First-principles data

Compound	System	Functional	Remark	¹⁷O QCC (C_Q) [MHz]
amorphous In-Zn oxide (In:Zn = 1:2)	O atom (bonded to 1 In and 3 Zn; 2.71 Å from the defect) at an O vacancy holding two H (charge 0; as two H on metals; the missing O was bonded to 1 In and 3 Zn; nearest metals Zn at 1.9 Å, Zn at 2.0 Å, In at 2.1 Å, Zn at 2.7 Å and Zn at 2.9 Å)	LAK on r²SCAN geometries	such values missed their lab check; a learned potential made the glass	2.41